First-principles data

Formula & Symmetry & Case & Functional & Result \\
\hline
BaCdSe2 & Pnma & (100) surface & r²SCAN & E$_{surf}$ 0.5 J/m² \\
Sn$_2$Ti & No. 70 & - & r²SCAN+rVV10 & G-modulus 55 GPa; Young's modulus E 140 GPa \\
Al$_2$CuN$_4$P(010) surface & No. 31 & - & r²SCAN & E$_{surf}$ 2.1 J/m² \\
CdP$_4$Si$_2$Zn & No. 82 & - & r²SCAN & E$_b$ (hydrogenic donor) 47.8 meV; donor Bohr radius 12.6 Å; static dielectric constant for point-charge screening 11.8 \\
CuPt$_7$Y$_6$(3$\bar{1}$$\bar{2}$1) surface & No. 148 & - & r²SCAN & work function Φ 3.5 eV \\
Hf & P6/mmm & - & r²SCAN & formation energy 0.0 eV/atom \\
Gd3GaO & Pm-3m & (211) surface & r²SCAN & E$_{surf}$ 1.1 J/m² \\
GaAl3As2P2 & C2 & Si on P's site & the study of a defect (r²SCAN, along one configuration coordinate) & acceptor emission bandwidth at RT 0.18 eV \\